According to optB88-vdW, Ga₂Al (space group I4/mmm, no. 139) has an average DOS within approximately ±0.2 eV of the Fermi level of 0.378 states/eV per atom.
According to LAK, Ba₂TiTaO₆ (space group P4/mmm, no. 123) (lattice parameters set to Ba₂HfTaO₆ values) has an average DOS within approximately ±0.2 eV of the Fermi level of 0.198 states/eV per atom, a spin polarization near the Fermi level of 70.00 % and a largest atomic spin magnetic moment of 0.648 μ_B.
At the DFT (PBEsol) level, Ni2Sn (space group P63/mmc) shows an average DOS within approximately ±0.2 eV of the Fermi level of 0.607 states/eV per atom, an arithmetic mean of the Voigt and Reuss shear moduli of 43.54 GPa, an aggregate Young's modulus Y (VRH) of 120.3 GPa, a C11 of 257.5 GPa, a C12 of 192.2 GPa and a C13 of 79.66 GPa.
At the DFT (LDA) level, Fe₂CoNi (space group P4/mmm, no. 123) (-2.25% (001) biaxial strain, out-of-plane dimension fixed) shows an average DOS within approximately ±0.2 eV of the Fermi level of 1.262 states/eV per atom, a mean magnitude of the group velocity on the Fermi surface of 2.212 10⁵ m/s, a spin polarization near the Fermi level of -76.52 % and a largest atomic spin magnetic moment of 2.606 μ_B.
According to DFT (LDA), hcp rhenium (external pressure of 5 GPa) has an average DOS within approximately ±0.2 eV of the Fermi level of 0.823 states/eV per atom and a mean magnitude of the group velocity on the Fermi surface of 5.847 10⁵ m/s.
According to LAK, Ta₂MoCN₂ (space group Amm2, no. 38) has an average DOS within approximately ±0.2 eV of the Fermi level of 0.156 states/eV per atom.
At the BLYP level, Ti2NbN3 (space group P-3m1) (-1.5% uniaxial strain along [0001]) shows an average DOS within approximately ±0.2 eV of the Fermi level of 0.489 states/eV per atom, an energy relative to the unstrained structure of 2.422 meV per atom and an axial stress under uniaxial loading (tensile positive) of -4.855 GPa.
According to WC, TiGa (space group P4/nmm, no. 129) has an average DOS within approximately ±0.2 eV of the Fermi level of 0.920 states/eV per atom and a mean magnitude of the group velocity on the Fermi surface of 2.705 10⁵ m/s.
At the DFT (LDA) level, La₂Co₃AuSi₄ (space group P4̄m2, no. 115) (remark: doubtful) shows an average DOS within approximately ±0.2 eV of the Fermi level of 0.802 states/eV per atom and a largest atomic spin magnetic moment of 0.914 μ_B.
According to DFT (r2SCAN), elemental bismuth-V has an average DOS within approximately ±0.2 eV of the Fermi level of 0.638 states/eV per atom and a mean magnitude of the group velocity on the Fermi surface of 13.94 10⁵ m/s.
At the DFT (PBEsol) level, Ag₂CuSn (space group Pmm2, no. 25) ((001)-plane biaxial strain: -1.6%) shows an average DOS within approximately ±0.2 eV of the Fermi level of 0.281 states/eV per atom and a mean in-plane normal stress in the tension-positive convention of -1.688 GPa.
According to DFT (r2SCAN), ZrTa₃C₄ (space group Pmm2, no. 25) has an average DOS within approximately ±0.2 eV of the Fermi level of 0.710 states/eV per atom.
According to DFT (PBEsol), AgAu₄In (space group P6̄m2, no. 187) has an average DOS within approximately ±0.2 eV of the Fermi level of 0.280 states/eV per atom.
At the DFT (PBEsol) level, BaCo2CN (space group Fmmm) (-3% biaxial strain in the (001) plane) shows an average DOS within approximately ±0.2 eV of the Fermi level of 0.540 states/eV per atom, an energy relative to the unstrained structure of 46.24 meV per atom and a mean in-plane normal stress in the tension-positive convention of -15.69 GPa.
At the DFT (r2SCAN) level, CrFeAs₂ (space group P3̄m1, no. 164) ((0001)-plane biaxial strain: +1.5%) shows an average DOS within approximately ±0.2 eV of the Fermi level of 0.972 states/eV per atom, a mean magnitude of the group velocity on the Fermi surface of 2.850 10⁵ m/s, a spin polarization near the Fermi level of -43.90 % and a largest atomic spin magnetic moment of 3.057 μ_B.
According to DFT (LDA), Fe₆PtCo (space group P4/mmm, no. 123) has an average DOS within approximately ±0.2 eV of the Fermi level of 0.869 states/eV per atom, a spin polarization near the Fermi level of -24.48 % and a largest atomic spin magnetic moment of 2.588 μ_B.
According to PBE+D3(BJ), NbWS3Se (space group P3m1) (+2.4% biaxial strain in the (0001) plane, other dimensions held) (remark: doubtful: the average over energy may be far from the value at the Fermi level itself, and can even change the other way) has an average DOS within approximately ±0.2 eV of the Fermi level of 0.471 states/eV per atom.
At the DFT (PBEsol) level, Ni₂SSe (space group P6̄m2, no. 187) (external pressure of 3 GPa) shows an average DOS within approximately ±0.2 eV of the Fermi level of 0.605 states/eV per atom and a mean magnitude of the group velocity on the Fermi surface of 3.889 10⁵ m/s.
According to DFT (PBE), Ti₄VCN₄ (space group Immm, no. 71) ((001)-plane biaxial strain: -0.8%) has an average DOS within approximately ±0.2 eV of the Fermi level of 0.460 states/eV per atom.
According to DFT (LDA), tungsten hemicarbide (space group P3̄1m, no. 162) ((0001)-plane biaxial strain: -1.5%) has an average DOS within approximately ±0.2 eV of the Fermi level of 0.569 states/eV per atom.
According to DFT (PBEsol), W₄IrNi (space group R3̄m, no. 166) has an average DOS within approximately ±0.2 eV of the Fermi level of 0.927 states/eV per atom.
At the DFT (PBEsol) level, In3O4Br (space group P4/mmm) (remark: doubtful) shows an average DOS within approximately ±0.2 eV of the Fermi level of 0.028 states/eV per atom.
At the DFT (PBE) level, TaTiN (space group P4/nmm) (-1% biaxial strain in the (100) plane) shows an average DOS within approximately ±0.2 eV of the Fermi level of 0.978 states/eV per atom.
According to DFT (PBE), FeNiTe₂ (space group P3̄m1, no. 164) ((112̄0)-plane biaxial strain: -2.4%) has an average DOS within approximately ±0.2 eV of the Fermi level of 0.900 states/eV per atom, a mean magnitude of the group velocity on the Fermi surface of 3.149 10⁵ m/s, an energy relative to the unstrained structure of 12.60 meV per atom and a mean in-plane normal stress in the tension-positive convention of -4.721 GPa.
At the DFT (r2SCAN) level, TaNbC2 (space group P4/mmm) (on the lattice of TaNbN2) (remark: doubtful) shows an average DOS within approximately ±0.2 eV of the Fermi level of 0.313 states/eV per atom.
According to DFT (PBEsol), PbVCSn (space group P3m1, no. 156) has an average DOS within approximately ±0.2 eV of the Fermi level of 0.783 states/eV per atom, a mean magnitude of the group velocity on the Fermi surface of 2.503 10⁵ m/s and a largest atomic spin magnetic moment of 1.369 μ_B.
At the DFT (r2SCAN) level, hcp elemental cadmium (space group P6₃/mmc, no. 194) shows an average DOS within approximately ±0.2 eV of the Fermi level of 0.205 states/eV per atom and a mean magnitude of the group velocity on the Fermi surface of 15.01 10⁵ m/s.
At the PW91 level, TiMoRu6 (space group P-6m2) shows an average DOS within approximately ±0.2 eV of the Fermi level of 1.253 states/eV per atom.
At the DFT (r2SCAN) level, bcc aluminium shows an average DOS within approximately ±0.2 eV of the Fermi level of 0.385 states/eV per atom and a mean magnitude of the group velocity on the Fermi surface of 16.79 10⁵ m/s.
At the DFT (PBE) level, AgCu4Al5 (space group C2/m) shows an average DOS within approximately ±0.2 eV of the Fermi level of 0.216 states/eV per atom.
At the DFT (PBEsol) level, copper dioxide (space group Cmcm, no. 63) shows an average DOS within approximately ±0.2 eV of the Fermi level of 0.957 states/eV per atom.
According to DFT (PBE), NbOs₂ (space group Fd3̄m, no. 227) has an average DOS within approximately ±0.2 eV of the Fermi level of 1.005 states/eV per atom.